Simulation summary

[PET-OMat-S (machine-learned potential)] IrIn2 (space group I4/mcm): heat of formation = -0.16 eV per atom
[mBEEF] Cs₂SrSe₂O₈ (space group R3̄m, #166) (remark: doubtful: it includes the strain energy of another functional's geometry): heat of formation = -1.78 eV per atom
[hybrid DFT (HSE06)] ZnCdSn₆Te₈ (space group I4/mmm, #139) (remark: doubtful: it includes the strain energy of another functional's geometry): heat of formation = -0.27 eV per atom
[hybrid DFT (HSE06)] Rh2NiAl4 (space group R-3m) (remark: doubtful: it includes the strain energy of another functional's geometry): heat of formation = -0.98 eV per atom
[HSE06+D3(BJ)] GdSI (space group Pmmn) (remark: doubtful: it includes the strain energy of another functional's geometry): heat of formation = -2.19 eV per atom
[hybrid DFT (HSE06)] SrGaNbO₅ (space group C2/c, #15): heat of formation = -2.75 eV per atom
[hybrid DFT (HSE06)] ScCo6Ge4Si2 (space group P6/mmm) (remark: doubtful: it includes the strain energy of another functional's geometry): heat of formation = -0.21 eV per atom
[DFT-PBEsol] W₂Ir₃Co₃ (space group P6̄m2, #187): heat of formation = -0.23 eV per atom